Q: What does PET-OMat-S (machine-learned potential) give for monoclinic ScGa2PO7 (Cm) (-0.75% [010] uniaxial strain)?
A: The energy relative to the unstrained structure is 0.253 meV per atom and the uniaxial stress (tension positive) is -0.863 GPa.

Task: estimate the GGA-PBE result for BaCaF4 (R-3m) (+2% biaxial strain in the (0001) plane).
Answer: energy relative to the unstrained structure 3.267 meV per atom and mean biaxial stress (tension positive) 1.758 GPa

Task: estimate the SevenNet-0 (machine-learned potential) result for VZn3 (Pm-3m) (-4.5% biaxial strain in the (001) plane, other dimensions held).
Answer: energy relative to the unstrained structure 52.70 meV per atom and mean biaxial stress (tension positive) -14.71 GPa

Task: estimate the GFN1-xTB (tight binding) result for cubic gallium nitride (under biaxial strain of -1.2% in the (110) plane).
Answer: energy relative to the unstrained structure 2.368 meV per atom and mean biaxial stress (tension positive) -2.486 GPa

Task: estimate the MACE-MPA-0 (machine-learned potential) result for monoclinic TiSiO4 (titanium orthosilicate) (P2) (+1.5% shear, axes [100] and [001]).
Answer: energy relative to the unstrained structure 0.286 meV per atom and shear stress 0.381 GPa

Task: estimate the EAM (force field) result for orthorhombic Ti-W compound Ti2W5 (Fmmm) (-1% [100] uniaxial strain).
Answer: energy relative to the unstrained structure 1.482 meV per atom and uniaxial stress (tension positive) -2.898 GPa

Task: estimate the PET-OMat-S (machine-learned potential) result for monoclinic tungsten molybdenum silicide (W2MoSi6) (C2/m) (+1.5% [100] uniaxial strain).
Answer: energy relative to the unstrained structure 3.881 meV per atom and uniaxial stress (tension positive) 6.008 GPa

Q: What does SevenNet-l3i5 (machine-learned potential) give for pre-perovskite lead titanate (under biaxial strain of +1.2% in the (001) plane)?
A: The energy relative to the unstrained structure is 0.925 meV per atom and the mean biaxial stress (tension positive) is 0.771 GPa.

Q: What does MACE-MPA-0 (machine-learned potential) give for rhombohedral indium gallium aluminum oxide (InGa2AlO6) (R3) (+1% equibiaxial strain in (0001), other strain components zero)?
A: The energy relative to the unstrained structure is 3.132 meV per atom and the mean biaxial stress (tension positive) is 4.713 GPa.

Task: estimate the GGA-PBEsol result for PtPdNi2Ge4 (Pm) (+2% biaxial strain in the (001) plane).
Answer: energy relative to the unstrained structure 7.284 meV per atom and mean biaxial stress (tension positive) 3.854 GPa

Q: What does rigid-ion Morse (force field) give for Mg6ZnO7 (C2/m) (-0.5% biaxial strain in the (100) plane)?
A: The energy relative to the unstrained structure is 0.510 meV per atom and the mean biaxial stress (tension positive) is -1.759 GPa.

Q: What does GGA-PBEsol give for In2AlAs3 (Cc) (+1% biaxial strain in the (010) plane)?
A: The energy relative to the unstrained structure is 1.918 meV per atom and the mean biaxial stress (tension positive) is 1.177 GPa.

Task: estimate the DFT-LDA result for an isolated sheet of WPI (-1.5% in-plane biaxial strain).
Answer: energy relative to the unstrained structure 6.354 meV per atom and average in-plane stress (tensile positive) -1.926 N/m

Task: estimate the rSCAN result for CuAu-ordered InGaSb2 (under biaxial strain of +1% in the (001) plane).
Answer: energy relative to the unstrained structure 1.330 meV per atom and mean biaxial stress (tension positive) 0.647 GPa

Q: What does MACE-MPA-0+D3(BJ) (machine-learned potential) give for trigonal Al4Se3S (P3m1) (under biaxial strain of +2.4% in the (0001) plane)?
A: The energy relative to the unstrained structure is 8.668 meV per atom and the mean biaxial stress (tension positive) is 2.218 GPa.

Q: What does MACE-MPA-0 (machine-learned potential) give for rhombohedral Li-Mg-Co-Au compound Li2Mg4CoAu (R-3m) (+2.4% [0001] uniaxial strain)?
A: The energy relative to the unstrained structure is 2.616 meV per atom and the uniaxial stress (tension positive) is 1.996 GPa.

Q: What does MACE-MPA-0 (machine-learned potential) give for monoclinic Fe-Co-Pt compound FeCoPt (C2/m) (under biaxial strain of +3% in the (100) plane)?
A: The energy relative to the unstrained structure is 23.48 meV per atom and the mean biaxial stress (tension positive) is 9.138 GPa.

Task: estimate the GFN1-xTB (tight binding) result for monoclinic indium gallium aluminum nitride (In5GaAl2N8) (Cm) (under biaxial strain of -2.4% in the (001) plane).
Answer: energy relative to the unstrained structure 7.734 meV per atom and mean biaxial stress (tension positive) -3.410 GPa

Q: What does CHGNet 0.3.0 (machine-learned potential) give for orthorhombic Ga3AlSb3As (Amm2) (under biaxial strain of +2.4% in the (001) plane)?
A: The energy relative to the unstrained structure is 2.959 meV per atom and the mean biaxial stress (tension positive) is 0.662 GPa.

Q: What does GGA-PBEsol give for HfSn2GeO8 (Pmmm) (+1.6% biaxial strain in the (100) plane, other dimensions held)?
A: The energy relative to the unstrained structure is 7.470 meV per atom and the mean biaxial stress (tension positive) is 6.131 GPa.

Q: What does Stillinger-Weber (force field) give for rhombohedral Zn7Se2Te5 (R3m) (-2.4% equibiaxial strain in (0001), other strain components zero)?
A: The energy relative to the unstrained structure is 18.44 meV per atom and the mean biaxial stress (tension positive) is -5.207 GPa.

Q: What does GFN1-xTB (tight binding) give for trigonal PbSi7C8 (P3m1) (-0.75% [0001] uniaxial strain)?
A: The energy relative to the unstrained structure is 0.837 meV per atom and the uniaxial stress (tension positive) is -2.953 GPa.

Q: What does GGA-PBEsol give for cassiterite (tin dioxide) (-1% [001] uniaxial strain)?
A: The energy relative to the unstrained structure is 1.204 meV per atom and the uniaxial stress (tension positive) is -3.068 GPa.

Q: What does GGA-PBEsol give for hexagonal-diamond germanium (P63/mmc) (under biaxial strain of -1.6% in the (10-10) plane)?
A: The energy relative to the unstrained structure is 5.710 meV per atom and the mean biaxial stress (tension positive) is -2.600 GPa.